Calculated properties

At the PBEsol level, ordered Si0.5Ge0.5 (space group #186) shows a K_0 of 81 GPa.
According to PET-OMat-S (machine-learned potential), Ca8BiAsTe4Br2 (space group C222) has a K_0 of 34 GPa.
According to PBEsol, ZrIrPb (space group #189) has a K_0 of 162 GPa.
At the PBEsol level, ordered Mg0.5Hg0.5S0.25Te0.75 (space group #156) shows a K_0 of 41 GPa.